Simulation summary

Formula; Case; Theory; Remark; Result
hexagonal La2O3; complex formed by a substitutional aluminum impurity at the lanthanum site and an oxygen vacancy (AlLa–VO), in its lowest form at each charge; HSE06; not checked against measurements; "lowest principal value of the elastic dipole (positive if it expands the crystal) (charge +2, Fermi level at the valence band top) -11.5 eV; middle principal value of the elastic dipole (positive if it expands the crystal) (charge +2, Fermi level at the valence band top) -7.7 eV; highest principal value of the elastic dipole (positive if it expands the crystal) (charge +2, Fermi level at the valence band top) 5.6 eV"
a vacancy of O at the 180° domain wall on (100) in polar orthorhombic (Pca21) Hf0.5Zr0.5O2; with the tetragonal pattern kept and the polar layers in register, cations ordered in planes that alternate along c, charge +2, defect at (0.25, 0.25, 0.25) of the non-polar parent's cell, 4-fold O site, one defect per 51 Å² of wall, wall moving with oxygen staying in its cation tetrahedron; PBEsol on r2SCAN+rVV10 geometries; "not checked against measurements; the periodic cell distorts the wall's potential step; the wall slides freely from some places; the fixed cell favours places midway through a step; depends on the cell's width; uncorrected for its images' field, which can attract the wall"; "highest overall climb for the wall to pass the defect (easier direction) 0.774 eV; highest overall climb for the wall to pass the defect (harder direction) 0.825 eV"
reaction of RhCl(PF3)2 with HCOOH to form Rh(HCOO)(PF3)2 and HCl in the gas phase; -; r2SCAN-D4//ωB97X-D3(BJ); "the same calculation in ωB97M-V missed its lab check on activation energies; the saddle lies below the separated products"; activation enthalpy at 298 K (from separated reactants, singlet path) -44.2 kJ/mol
the reaction CHCHO* → HCO* + CH* on Ni(111); -; harmonic transition-state theory on rev-vdW-DF2; this method missed its lab check on barriers; "log10 of the forward rate constant in s⁻¹ (200 °C) 4.8; log10 of the forward rate constant in s⁻¹ (300 °C) 6.2; log10 of the forward rate constant in s⁻¹ (400 °C) 7.2; log10 of the backward rate constant in s⁻¹ (300 °C, per site at unit coverages) 6.5"